With HSEsol, we obtain for ordered Ba0.5Sr0.5ZrO3 (Pmm2, No. 25) a theoretical bandgap of 4.69 eV.

With HSE06 hybrid DFT, we obtain for HfSiO4 (Cmmm) (+2.4% biaxial strain in the (001) plane, other dimensions held) a theoretical bandgap of 3.30 eV. In experiments on unstrained HfSiO4 (amorphous), the band gap is 6.0 eV.

With DFT (PBEsol), we obtain for As1 C2 Cl1 V4 (P-6m2, No. 187) a theoretical bandgap of 0.00 eV.

With GW (G0W0 from PBE), we obtain for ordered GeS0.25Se0.5Te0.25 (Pm, No. 6) a theoretical bandgap of 0.99 eV.

Calculations on Na1 S3 Ta1 (C2/m, No. 12) (at 2 GPa) with PBE0@PBE yield a theoretical bandgap of 2.52 eV.

Calculations on Al1 In1 O3 (R3c, No. 161) (+2% biaxial strain in the (0001) plane) with HSE06@PBE yield a theoretical bandgap of 3.56 eV.

With r2SCAN meta-GGA, we obtain for zinc silicon nitride (R3m, No. 160) (at 5 GPa) a theoretical bandgap of 1.28 eV.

With WC, we obtain for C1 Mo2 N4 Nb3 (Amm2, No. 38) (-1.5% biaxial strain in the (001) plane) a theoretical bandgap of 0.00 eV.

With HSEsol, we obtain for Ag1 Al3 Cu2 O6 (C2/m, No. 12) a theoretical bandgap of 3.21 eV.

With GW (G0W0 from PBEsol), we obtain for rock-salt CaO (Fm-3m) (+3% biaxial strain in the (001) plane, other dimensions held) a theoretical bandgap of 5.69 eV. Experiment gives unstrained CaO (rock-salt, Fm-3m) a band gap of 7.09 eV.

With DFT (PBE), we obtain for N1 Si1 Ti1 (I41md, No. 109) (+1.6% biaxial strain in the (001) plane, other dimensions held) a theoretical bandgap of 0.00 eV.

Calculations on Ti1 W1 (P21/m, No. 11) with DFT (PBEsol) yield a theoretical bandgap of 0.00 eV.